DFT results

At the r²SCAN+rVV10 level, the (100) facet of AlZnFe2 [I-4m2, tetragonal] (3.6 Å slab) (remark: doubtful) shows a spin polarization near the Fermi level of -37.77 %.

According to PET-OMAD-S (machine-learned potential), Zn5Pd [P-62m, hexagonal] has a volume per atom of 13.7 Å³/atom.